Computed values

| Crystal | Space group | Case | Method | Remark | Result |
|---|---|---|---|---|---|
| gas-phase dissociative ionization e⁻ + AsH2(NMe2) → AsH(NMe2) + H⁺ + 2 e⁻ | - | - | CCSD(T)//ωB97X-D3(BJ) | not checked against measurements | thermochemical onset at 0 K 16.47 eV |
| Si-O acid hydrolysis in Si(OH)<sub>3</sub>-OPO(OH)<sub>2</sub> (cluster model of PSG, etchant: H<sub>3</sub>O⁺, solvent: water) | - | 3 further explicit waters, etchant at 1 mol/L, associative path | ωB97M-V/SMD//B3LYP-D4 | this method missed its lab check; probably too high, as the hydronium must stay beside the bond | activation free energy at 25 °C (largest rise from the reactants or any earlier minimum) 59.1 kJ mol⁻¹; log₁₀(k<sub>TST</sub>/s⁻¹) per bond (25 °C, [etchant] = 1 M) 2.4; log k<sub>2</sub> (Eyring, per bond, k<sub>2</sub> in M⁻¹ s⁻¹, 25 °C, infinite dilution) 2.4 |
| CH<sub>3</sub>N(CH<sub>2</sub>)CH<sub>2</sub>CH<sub>2</sub>N(CH<sub>3</sub>)CH<sub>3</sub>(ads) on NiAl(110) with Al/Ni termination | - | - | rev-vdW-DF2 | this method missed its lab check | formation energy (gas-phase references: CH<sub>4</sub>, NH<sub>3</sub>, H<sub>2</sub>) 5.02 eV |
| F-terminated m-HfO<sub>2</sub>(-111) (18.3 F nm⁻²) | - | etch step *HfF5 + HCl(g) → *HfF5-Cl + H (on 1 F) (HCl splitting its H-Cl bond), 1.31 nm² cell | r2SCAN+rVV10 | not checked against measurements; the surface is metastable, as it has a lower form | activation barrier relative to the adsorbed state 0.84 eV; energy of the transition state relative to the isolated reactants 0.48 eV; overall barrier (largest rise from any state to a later one) 0.84 eV |
| Ge | - | N on a lattice site neighboring interstitial H, in its lowest form at each charge | DD-r2SCAN | - | ε(0/-) − E<sub>v</sub> 0.61 eV; d(E<sub>T</sub> − E<sub>V</sub>)/dp, 0/-1 level 33 meV/GPa; linear pressure coefficient of E<sub>CBM</sub> − ε(0/-1) 16 meV/GPa |
| gas-phase dissociative ionization e⁻ + BCl2(OiPr) → BCl(OiPr)⁺ + Cl + 2 e⁻ | - | - | B2GP-PLYP-D3(BJ)//ωB97X-D3(BJ) | not checked against measurements | thermochemical onset at 0 K 11.27 eV |
| 3C-SiC | F-43m | interstitial Si, 3C polytype, charge +1, spin 1/2, about Cs symmetry | PBEsol on HSE06 geometries | this charge is never the stable one; the state is in doubt | total carbon spin population 0.34 electrons; total silicon spin population 0.66 electrons |
| hydrogen interstitial defect in a-Ga-Zn-O, Ga/Zn = 1/1 | - | - | DD-PBE0 | a learned potential made the glass; not checked against measurements; some of its traps are shallow in r2SCAN, and may ionise in a larger cell | s.d. over sites of ΔE(hydride → OH next to two trapped electrons) for q = -1 0.43 eV |